NiAu3As8 [R-3], neutral Au vacancy, 24-atom cell, from the pure elements by r2SCAN meta-GGA -> formation energy 1.54 eV
Ca4Ir [Pm-3m], neutral Ir vacancy, 40-atom cell, Ca-rich by PET-OMAD-S (machine-learned potential) -> formation energy -0.48 eV
AgSn2 [I4/mmm], neutral C interstitial, 27-atom cell, Ag-rich by HSE06 hybrid DFT (remark: doubtful: it includes the strain energy of another functional's geometry) -> formation energy 3.53 eV
GaPtMo6 [Pm-3, no. 200], neutral platinum vacancy (VPt), 32-atom cell, chemical potentials of the pure elements by HSE06 hybrid DFT (remark: doubtful: it includes the strain energy of another functional's geometry) -> formation energy 4.73 eV
AuSn4Sb3 [Pmn21], neutral Sn-on-Au antisite, 32-atom cell, from the pure elements by r2SCAN meta-GGA (remark: doubtful: it includes the strain energy of another functional's geometry) -> formation energy 1.35 eV
GaCuPt2 [I4/mmm, no. 139], neutral platinum vacancy (VPt), 32-atom cell, chemical potentials of the pure elements by r2SCAN meta-GGA -> formation energy 1.46 eV
Fe2ScCP [Cmcm, no. 63], neutral iron antisite on the phosphorus site (FeP), 30-atom cell, chemical potentials of the pure elements by r2SCAN meta-GGA -> formation energy 4.04 eV
TaHf4SSe9 [P1, no. 1], neutral selenium vacancy (VSe) (site 2 of 9), 30-atom cell, chemical potentials of the pure elements by PET-OMAD-S (machine-learned potential) (remark: doubtful: it includes the strain energy of another functional's geometry) -> formation energy 2.87 eV
GaSb [R-3m], neutral Ga vacancy, 28-atom cell, Ga-rich by DFT-LDA (remark: doubtful: it includes the strain energy of another functional's geometry) -> formation energy 1.90 eV
TiHf2Ge2 [P4/mbm, no. 127], neutral hafnium vacancy (VHf), 30-atom cell, chemical potentials of the pure elements by r2SCAN meta-GGA -> formation energy 3.26 eV
Al2Ni2PtRu [P4mm, no. 99], neutral ruthenium vacancy (VRu), 24-atom cell, chemical potentials of the pure elements by r2SCAN meta-GGA -> formation energy 0.95 eV
cesium tetrachloroferrate(III) (CsFeCl4) [Pnma, no. 62], neutral iron vacancy (VFe), 24-atom cell, chemical potentials of the pure elements by r2SCAN meta-GGA -> formation energy 5.58 eV
LiMnSb [P4/nmm], neutral Mn-on-Sb antisite, 24-atom cell, from the pure elements by DFT (PBEsol) (remark: doubtful) -> formation energy 4.15 eV
CaCu2Bi2O4Se2 [I4/mmm], neutral Bi-on-Cu antisite, 33-atom cell, from the pure elements by r²SCAN+D3(BJ) -> formation energy 1.01 eV
Al4Ga3BN8 [Cm, no. 8], neutral aluminum vacancy (VAl) (site 3 of 3), 32-atom cell, chemical potentials of the pure elements by r2SCAN meta-GGA (remark: doubtful: the cell, or its vacuum, may be too small for this result) -> formation energy 7.96 eV
IrCr4Mo [F-43m, no. 216], neutral molybdenum vacancy (VMo), 24-atom cell, chemical potentials of the pure elements by r2SCAN meta-GGA -> formation energy 3.48 eV
Pd4MgSr2Si3 [P-4m2, no. 115], neutral silicon antisite on the palladium site (SiPd) (site 1 of 3), 40-atom cell, chemical potentials of the pure elements by r2SCAN meta-GGA -> formation energy 0.93 eV
AlCo6Ta [P-6m2, no. 187], neutral hydrogen interstitial (H_i), 24-atom cell, chemical potentials of the pure elements by PET-OMat-S (machine-learned potential) -> formation energy -0.24 eV
AlGa5Mg6 [Immm, no. 71], neutral magnesium vacancy (VMg) (next to 2 Al, 6 Ga and 4 Mg), 36-atom cell, chemical potentials of the pure elements by HSE06 hybrid DFT (remark: doubtful: it includes the strain energy of another functional's geometry) -> formation energy 0.63 eV
In3PAs2 [P3m1], neutral As vacancy (site 1 of 4), 48-atom cell, from the pure elements by r²SCAN+rVV10 (remark: doubtful: it includes the strain energy of another functional's geometry) -> formation energy 2.79 eV
Zn11AuSr [P-1, no. 2], neutral zinc vacancy (VZn) (next to 10 Zn), 26-atom cell, chemical potentials of the pure elements by SG4 (remark: doubtful: it includes the strain energy of another functional's geometry) -> formation energy 1.00 eV
ZnCd3Se2Te2 [Pmm2, no. 25], neutral tellurium vacancy (VTe) (next to 2 Cd and 2 Zn), 32-atom cell, chemical potentials of the pure elements by DFT-LDA (remark: doubtful: it includes the strain energy of another functional's geometry) -> formation energy 2.93 eV
Bi4As2S3 [P-3m1, no. 164], neutral arsenic antisite on the sulfur site (AsS) (6-fold site), 36-atom cell, chemical potentials of the pure elements by rVV10 -> formation energy 1.63 eV
Al3Cu2Ti5 [P-1, no. 2], neutral copper antisite on the titanium site (CuTi) (next to 8 Al and 4 Ti), 30-atom cell, chemical potentials of the pure elements by BEEF-vdW (remark: doubtful: it includes the strain energy of another functional's geometry) -> formation energy 0.66 eV
AlZn2Y3Mg3 [P31m, no. 157], neutral zinc vacancy (VZn), 27-atom cell, chemical potentials of the pure elements by DFT (PBEsol) -> formation energy 1.69 eV
SnGe5 [P1, no. 1], neutral germanium vacancy (VGe) (site 5 of 10), 36-site supercell, μ_Ge at the Ge-rich limit by PET-MAD-S 1.6 (machine-learned potential) -> formation energy 2.04 eV
GaPt9Hf2 [P4/mmm, no. 123], neutral platinum vacancy (VPt) (site 3 of 4), 24-atom cell, chemical potentials of the pure elements by r²SCAN+SOC (remark: doubtful: it includes the strain energy of another functional's geometry) -> formation energy 2.19 eV
LiTlZnSe2 [C2/m], neutral Tl-on-Zn antisite, 30-atom cell, from the pure elements by SOGGA (remark: doubtful: it includes the strain energy of another functional's geometry) -> formation energy 1.22 eV
GaBa2Te4 [P2_1/m, no. 11], neutral hydrogen interstitial (H_i), 28-atom cell, chemical potentials of the pure elements by MS0 (remark: doubtful: it includes the strain energy of another functional's geometry) -> formation energy 0.98 eV
BiPd6Zr [P4/mmm, no. 123], neutral palladium antisite on the bismuth site (PdBi), 32-atom cell, chemical potentials of the pure elements by DFT-LDA (remark: doubtful: it includes the strain energy of another functional's geometry) -> formation energy 0.68 eV
Ta2MoAlN2 [P4/nmm], neutral N vacancy (next to 1 Al and 5 Ta), 48-atom cell, from the pure elements by DFT (PBEsol) (remark: doubtful) -> formation energy 1.91 eV
TiSbTe [C2/m, no. 12], neutral antimony vacancy (VSb), 30-atom cell, chemical potentials of the pure elements by PET-MAD-S 1.6 (machine-learned potential) -> formation energy 0.88 eV